First-principles data

α-cristobalite SiO2(101) with 4.9 single silanols per nm², band of the bend of CH bonded to two O (mixed with the O-C stretch of CH bonded to two O; the higher in wavenumber of 2 such; one mode per cell) at the reacting site after the step O-HfCl3* + HCOOH → O-HfCl2(O2CH)* + HCl (earlier: HfCl4 binds at O-H and loses Cl as HCl), 1.6 nm² cell by r2SCAN+rVV10 (remark: such values missed their lab check in r2SCAN+rVV10; the product may have lower forms) => ω_harm 1309 cm⁻¹, vibrational wavenumber in the harmonic approximation with hydrogen exchanged for deuterium 986 cm⁻¹